Within r2SCAN, an In atom (neighbours O at 2.07, 2.16, 2.18, 2.21 and 2.32 Å; H at 1.85 Å; nearest metal Ga at 3.02 Å; 1.85 Å from the defect) at interstitial H (charge -1; as H on metal; nearest metals In at 1.9 Å, Ga at 1.9 Å, Zn at 2.6 Å, Ga at 2.8 Å and Zn at 3.1 Å) in non-crystalline In–Ga–Zn oxide with [In]:[Ga]:[Zn] = 1:4:1 (remark: such values missed their lab check, which had only other elements; a learned potential made the glass; usually not the lowest form at this charge; includes a lasting rearrangement of the glass) is found to have a ¹¹⁵In C_Q of -147 MHz and an EFG tensor asymmetry of 0.60.